First-principles data

We ran r²SCAN+rVV10 on the band of the bend of OH bonded to Si (the higher in wavenumber of 2 such; one mode per cell) at the reacting site after the step Hf-O-H* + SiCl4 → Hf-O-SiCl3* + HCl (earlier: HfCl4 binds at O-H and loses Cl as HCl, then H2O replaces the grafted group's Cl with OH, releasing HCl (three times)) on Q³ α-cristobalite SiO$_{2}$(101) surface (4.9 SiOH nm⁻²) (1.6 nm² surface cell) (remark: not checked against measurements; the product may have lower forms) and found that its IR intensity per cell with the field normal to the surface is 4.2 km/mol.
When aqueous [Co(C2H4NO2)(OH)(H2O)3] (octahedral, quartet, ligand bound by 1 amine N and 1 carboxyl O; ligand, in any protonation state: glycinate) is calculated with B3LYP-D4/C-PCM with no outer waters, the length of the bond between Co and the carboxyl O of the ligand is 2.108 Å, the r(Co–N_amine) is 2.157 Å, the Co–O(hydroxo) bond length is 1.957 Å, the shortest Co–OH2 bond length is 2.226 Å and the longest Co–water bond distance is 2.248 Å.
When the band of the bend of OH bonded to two Zr (the 4th highest in wavenumber of 4 such; one mode per cell) at the reacting site after the step O-H* + MoO2Cl2 → O-MoO2Cl* + HCl on hydroxylated m-ZrO$_{2}$($\bar{1}$11) with 4.5 bridging OH/nm² (1.3 nm² surface cell) is calculated with rev-vdW-DF2 (remark: not checked against measurements; the product may have lower forms), the IR intensity per cell with the field normal to the surface is 14 km/mol.
We ran r²SCAN+rVV10 on the ligand transfer F* + SiCl3(CH3) → Cl* + SiFCl2(CH3), which hands Cl to a top Hf atom (originally bonded to 5 F and 3 O) on fluorinated monoclinic HfO2(-111), with 18.3 F per nm² (1.31 nm² cell) (remark: the starting site has a lower form; the surface is metastable, as it has a lower form) and found that its ZPE correction to the activation energy from the adsorbed state is 0.01 eV, its zero-point energy correction to the transition-state energy, relative to the separated reactants is 0.03 eV and its ZPVE correction to the adsorption energy before reaction is 0.02 eV.
When t-ZrO$_{2}$:Gd (P42/nmc) with 6.25% Gd on the cation sublattice and 1.56% charge-compensating V_O on the O sublattice (polar-phase (001) in-plane lattice, ε$_{∥}$ = -1%, this phase in its lowest-energy epitaxial orientation, single quasirandom Zr$_{30}$Gd$_{2}$O$_{63}$ supercell) is calculated with r²SCAN+rVV10, the mean Bader charge on Gd atoms is 2.22 e, the mean Bader charge on Zr atoms is 2.69 e and the mean Bader charge on O atoms is -1.35 e.
We ran DFT-PBEsol on nonpolar orthorhombic Pbcn HfO$_{2}$ co-doped with 3.12% Sc on the cation sublattice and 1.56% F on the anion sublattice (unstressed, disorder represented by a single Hf$_{31}$ScO$_{63}$F quasirandom cell) (remark: not checked against measurements) and found that its ΔE relative to the polar Pca2_1 phase is 65.9 meV per formula unit.
We ran rev-vdW-DF2 on an antiparallel bilayer of GaSe-type AlS on H-MoTe2 in AbA CbbC stacking (stacking listed bottom to top, anions in uppercase, layers strained to a common in-plane lattice constant) (remark: not checked against measurements) and found that its electrostatic potential difference (vacuum above minus vacuum below) is 84.0 mV, its ω$_{shear}$ (rigid layers) is 14.6 cm-1 and its out-of-plane rigid-layer mode frequency is 31.2 cm-1.
We ran ωB97M-V/SMD//B3LYP-D4 with no outer waters on the aqueous [Fe(H$_{3}$SiO$_{4}$)(OH)(H$_{2}$O)$_{4}$]⁺ ion (octahedral, sextet, ligand bound by 1 O, protonated at O ×3; ligand, in any protonation state: silicate) and found that its Wiberg bond index between Fe and the ligand O atom is 0.47, its Wiberg index for the iron–hydroxide bond is 0.61, its minimum iron–water Wiberg bond index is 0.15 and its Fe–H₂O Wiberg bond order (highest value) is 0.20.
When the ferroelectric orthorhombic phase of HfO$_{2}$ with 25% Zr on cation sites, the dopants filling neighbouring cation layers perpendicular to [010] one after another (zero external stress, Hf$_{24}$Zr$_{8}$O$_{64}$ periodic cell, one domain, index 1 for the long axis and 3 for the polar axis, pointing along P relative to fluorite) is calculated with r²SCAN+rVV10 (remark: not checked against measurements), the e33 piezoelectric coefficient is -1.47 C/m², the e31 piezoelectric coefficient is -1.58 C/m², the e32 piezoelectric coefficient is -1.54 C/m², the e15 piezoelectric coefficient is -0.23 C/m² and the e24 piezoelectric coefficient is 0.66 C/m².
When an O atom (bonded to 1 In and 2 Ga; 4.00 Å from the defect) at an O vacancy holding one H (charge +1; as H on metal; the missing O was bonded to 2 In and 1 Ga; nearest metals In at 2.0 Å, In at 2.1 Å, Ga at 3.0 Å, In at 3.3 Å and Zn at 3.3 Å) in amorphous In-Ga-Zn oxide (In:Ga:Zn = 1:2:1) is calculated with DFT-r2SCAN (remark: such values missed their lab check; a learned potential made the glass), the electric quadrupole coupling constant C_Q of the O-17 nucleus is 5.83 MHz and the η$_{Q}$ is 0.41.
When a cluster of 2 Cu atoms on Si$_{0.5}$Ge$_{0.5}$(100)-2×1 whose dimer atoms are all singly H-terminated (energetically best arrangement flat on the substrate) is calculated with r²SCAN+rVV10, the shortest Cu-Cu bond length in the cluster is 2.28 Å, the shortest bond length to surface H is 1.75 Å, the net atomic charge summed over the cluster, Bader method is -0.05 e, the cluster net spin magnetic moment from Hirshfeld analysis is 0.0 μB and the E$_{adh}$, frozen free-cluster reference (positive = bound) is 2.86 eV.
We ran rev-vdW-DF2//r²SCAN+rVV10 on the reaction Hf(py)2* + 4 F* → Hf vacancy + HfF4(py)2(g) (py = pyridine) at a top Hf atom (originally bonded to already come out onto the surface, 6.3 Å from its site, and has 6 F) on fluorinated monoclinic HfO$_{2}$($\bar{1}$11) surface at a F coverage of 18.3 nm⁻² (1.31 nm² cell of a rebuilt version of the surface) (remark: not checked against measurements; crowded by its periodic images; the surface has many rebuilt forms, and lower ones may exist; the surface is metastable, as it has a lower form) and found that its energy change on desorption of the etch product is 3.37 eV.
When monoclinic (P21/c) ZrO2 with Al on 6.25% of the cation sites and V on 6.25% of the cation sites (stress-free, one quasi-random Zr28Al2V2O64 cell) is calculated with DFT-HSE06, the mean strain-clamped static permittivity, electronic plus ionic is 21.2, the minimum principal static dielectric constant (clamped, constant strain) is 16.4, the intermediate principal low-frequency dielectric constant at constant strain, ionic plus electronic is 22.9 and the largest principal static ε$_{r}$ at constant strain is 24.4.
When the reaction O-H* + Si(OEt)4 → O-Si(OEt)3* + EtOH (first ligand exchange) on non-crystalline InGaZnO$_{4}$ with 6.9 surface OH per nm² (1.16 nm² supercell) is calculated with rev-vdW-DF2//r²SCAN+rVV10 (remark: r2SCAN+rVV10 missed its lab check on barriers; a more strongly bound state lies off this path; one patch of a glass that a learned potential made), the activation barrier relative to the adsorbed state is 0.70 eV.
We ran rev-vdW-DF2//r²SCAN+rVV10 on the etch step (*N)2(*NH)SiF + HCl(g) → (*N)2SiClF···*NH2 (HCl adding across the Si-N back bond (to *NH)) on β-Si$_{3}$N$_{4}$(0001) with OH and NH coverages of 6.0 and 6.0 nm⁻² (cell area 1.50 nm²) (remark: not checked against measurements; the surface is metastable, as it has a lower form) and found that its reactant adsorption energy (negative if bound) is -0.22 eV and its energy of reaction (infinitely separated reactants to product) is 0.79 eV.
We ran r²SCAN+rVV10 on a shorted capacitor of tetragonal (P4mm) BaTiO3 (001) between SrO-ended SrRuO3(001) electrodes (17 cation planes thick, ending in TiO2, cubic perovskite SrRuO3 strained to fit the film, abrupt single-domain model, planes counted from the interface that the polarization points away from) (remark: not checked against measurements) and found that its layer-averaged cation Bader charge (cation layer 13) is 2.30 e, its layer-averaged cation Bader charge (cation layer 14) is 1.56 e, its layer-averaged cation Bader charge (cation layer 15) is 2.30 e, its layer-averaged cation Bader charge (cation layer 16) is 1.56 e and its layer-averaged cation Bader charge (cation layer 17) is 2.29 e.
When the gas-phase reaction Ru(C2H5)Cp(CO)2 + cyclo[OSiH2OSiH2OSiH2] → Ru(OSiH2OSiH2OSiH2CH2CH3)Cp(CO)2 (second reactant: a molecular model of a siloxane ring of three Si; surface modeled: silica) is calculated with ωB97X-D3(BJ), the reacting Ru-C bond length in reactant 1 is 2.13 Å, the Mayer bond order (MBO) of the reactive Ru–C bond in the first reactant is 0.91, the Ru Hirshfeld charge (first reactant) is 0.33 e, the Si–O interatomic distance for the bond undergoing reaction in the second reactant is 1.64 Å, the Mayer bond order of the reacting Si-O bond in the second reactant is 1.11 and the q$_{Hirshfeld}$(Si) at the reaction site in reactant 2 is 0.51 e.
When ZrO$_{2}$:Gd,Ge (P21/c monoclinic), Gd on 12.5% and Ge on 6.25% of cation sites, compensating vacancies on 3.12% of O sites (unstressed, disorder represented by a single Zr$_{26}$Gd$_{4}$Ge$_{2}$O$_{62}$ quasirandom cell) is calculated with DFT-r2SCAN (remark: not checked against measurements), the smallest pseudocubic lattice constant is 5.169 Å, the middle pseudocubic lattice parameter is 5.215 Å and the longest pseudocubic axis is 5.396 Å.
When the reaction RuCp2 → Ru(C5H5)* + C5H5* (RuCp2 = bis(cyclopentadienyl)ruthenium) on pristine Cu(111) (cell footprint 0.88 nm², gas pressure set to 10 Pa) is calculated with transition-state theory on r²SCAN+rVV10 (remark: this method missed its lab check on sticking probabilities; the saddle may be that of another motion; with estimated vibrations), the log10 of the pre-exponential factor for the reaction from the adsorbed state in s⁻¹ at 250 °C is 12.3 and the common logarithm of the forward reaction rate coefficient (per second, from the adsorbed state) at 250 °C is -11.5.
We ran a collision-limit estimate on ωB97M-V//PBE0-D3(BJ) on the gas-phase reaction GeCl3(iPr-amd) → GeCl3 + iPr-amd (iPr-amd: N,N'-diisopropylacetamidinato) (remark: not checked against measurements) and found that its log₁₀ of the upper-bound high-pressure-limit rate coefficient in s⁻¹ at 200 °C is -14.3, its log₁₀ of the upper-bound high-pressure-limit rate coefficient in s⁻¹ at 300 °C is -8.2 and its log₁₀ of the upper-bound high-pressure-limit rate coefficient in s⁻¹ at 400 °C is -3.8.
When a defect pair of a C-for-O substitution and a N-for-O substitution (C$_\text{O}$–N$_\text{O}$) in beta-gallia (C2/m) (lowest formation energy configuration for each q) is calculated with DD-r²SCAN (remark: not checked against measurements), the lowest principal value of the elastic dipole tensor for q = +1, E$_{F}$ = E$_{VBM}$ (positive = expansive) is -0.9 eV, the intermediate principal component of the defect elastic dipole in charge state +1, Fermi energy at the valence-band maximum, positive for a defect that expands the host is 10.6 eV and the maximum eigenvalue of the elastic dipole tensor P$_{ij}$ for q = +1 and E$_{F}$ = E$_{VBM}$ (positive = expansive) is 15.8 eV.
When a Ga atom (neighbours O at 1.83, 1.86 and 1.89 Å; H at 1.62 Å; nearest metal Ga at 2.81 Å; 1.62 Å from the defect) at an O vacancy holding one H (charge -1; as H on metal; the missing O was bonded to 2 In, 1 Ga and 1 Zn; nearest metals In at 1.5 Å, In at 1.8 Å, In at 2.6 Å, In at 2.8 Å and Ga at 3.4 Å) in non-crystalline In–Ga–Zn oxide with [In]:[Ga]:[Zn] = 2:3:1 is calculated with HSE06 ΔSCF on r²SCAN geometries (remark: not checked against measurements; a learned potential made the glass; metals trap two of the electrons, and in HSE06 such forms are almost never as stable as charge +1; without the cell's charged background, about 0.2 eV higher per unit of positive charge), the Ga 2p core-level binding energy shift relative to the Ga average in the defect-free film is -0.22 eV.
When the reaction Cu(hfac)2* → Cu(hfac)* + hfac* on Al-terminated θ-CuAl2(001) precovered with 2.7 C2H5 per nm² (1.83 nm² cell, hfac: hexafluoroacetylacetonate) is calculated with optB88-vdW//rev-vdW-DF2 (remark: the same calculation in rev-vdW-DF2 missed its lab check on clean surfaces' barriers; the surface itself rearranges; DFT didn't follow the whole path), the transition-state energy referenced to the vapor-phase reactant is -6.07 eV.
We ran scalar-relativistic r²SCAN on a single gas-phase pair of neutral Rb and La atoms (zero of energy at infinitely separated atoms, lowest electronic state obtained) (remark: not checked against measurements; r2SCAN's free La atom has a configuration that isn't the lowest in CCSD(T)) and found that its interaction energy ΔE$_{int}$ at 1.1 Å is 181.4 eV, its interaction energy ΔE$_{int}$ at 1.2 Å is 126.9 eV, its interaction energy ΔE$_{int}$ at 1.3 Å is 89.19 eV, its interaction energy ΔE$_{int}$ at 1.4 Å is 62.82 eV, its interaction energy ΔE$_{int}$ at 1.5 Å is 44.48 eV and its interaction energy ΔE$_{int}$ at 1.6 Å is 31.72 eV.
We ran r²SCAN on r²SCAN+rVV10 geometries on one N2 molecule in amorphous-phase Al$_{2}$O$_{3}$ (most favorable site in one cell, center to nearest glass atom 2.35 Å before insertion, shortest contact after insertion 2.20 Å for N–Al) (remark: not checked against measurements; a learned potential made the glass; for the intact gas, which may also react with the glass) and found that its solution energy (relative to the free gas, negative if bound) is 1.75 eV.
We ran DFT-r2SCAN on a Zn atom (neighbours O at 1.82, 1.91, 1.99 and 2.25 Å; nearest metal Zn at 2.88 Å; 2.77 Å from the defect) at interstitial H (charge +1; as a hydroxyl; nearest metals Zn at 2.6 Å, In at 2.7 Å, Zn at 2.8 Å, In at 2.9 Å and In at 3.2 Å) in amorphous ternary oxide containing indium and zinc in a mole ratio of 5 to 1 (remark: such values missed their lab check; a learned potential made the glass) and found that its electric quadrupole interaction constant C_Q(⁶⁷Zn) is -38.4 MHz and its η$_{Q}$ is 0.85.
We ran r²SCAN+rVV10 with PBEsol's Born charges and ε∞ on anatase TiO2 ((001) film clamped to the lattice of SrRuO3, space group P41212, the ideal anatase cell's axes a ≤ b, single domain at 0 K and fixed strain) (remark: this method missed its lab check) and found that its large-signal out-of-plane permittivity over ±1 MV/cm is 50.8, its induced out-of-plane polarisation at a field of 1 MV/cm is 4.41 μC/cm² and its stored energy density at an out-of-plane field of 1 MV/cm is 2.16 J/cm³.
When gaseous ClCO (name: chloroformyl radical) is calculated with PBE0-D3(BJ)//ωB97X-D3(BJ), the adiabatic ionization energy is 8.43 eV.
We ran LAK on r²SCAN geometries on an In atom (bonded to 4 O; 2.87 Å from the defect) at an O vacancy (charge 0; the missing O was bonded to 2 In and 1 Ga; nearest metals Ga at 1.6 Å, In at 2.0 Å, In at 2.6 Å, In at 2.9 Å and In at 3.7 Å) in amorphous ternary oxide containing indium and gallium in a mole ratio of 3 to 1 (remark: such values missed their lab check, which had only other elements; a learned potential made the glass) and found that its QCC C_Q for In-115 is -265 MHz.
We ran PBEsol on r²SCAN+rVV10 geometries on a rutile TiO$_{2}$ supercell (8 formula units) containing 1 interstitial Li plus 1 La substituting for Ti (most stable of the configurations tested, unstressed P1 structure, axes as in ideal rutile with a ≤ b) (remark: not checked against measurements; the rutile cell is partly reconstructed) and found that its avg. Ti Born effective charge (BEC, aa component) is 4.75 e, its mean Born effective charge Z*$_{bb}$ of Ti is 5.00 e, its mean Born effective charge Z*$_{cc}$ of Ti is 6.35 e, its avg. La Born effective charge (BEC, aa component) is 4.23 e, its mean Born effective charge Z*$_{bb}$ of La is 4.09 e and its mean Born effective charge Z*$_{cc}$ of La is 5.27 e.
When a single Rh adatom at a B-type step on Rh(111) with Sn in every other edge site is calculated with transition-state theory on r²SCAN+rVV10 with PBEsol's prefactor (remark: this method missed its lab check on barriers; the adatom is metastable, as it's lower once it enters or rearranges the surface; the slab's magnetism may be an artefact; the added element's arrangement is assumed), the downhill hop rate across the step edge, per path, 25 °C is 0.078 s⁻¹, the downhill hop rate across the step edge, per path, 100 °C is 36 s⁻¹, the downhill hop rate across the step edge, per path, 250 °C is 40000 s⁻¹ and the downhill hop rate across the step edge, per path, 400 °C is 1.9e+06 s⁻¹.
When Ga-Y co-doped wurtzite AlN with 16.7% Ga and 16.7% Y on the cation sites (unstressed, disorder represented by a single Al$_{32}$Ga$_{8}$Y$_{8}$N$_{48}$ quasirandom cell) is calculated with DFT-PBEsol (remark: the same calculation in r2SCAN+rVV10 missed its lab check), the ε$_{∞}$,⊥ is 5.37 and the out-of-plane optical dielectric constant (parallel to c) is 5.50.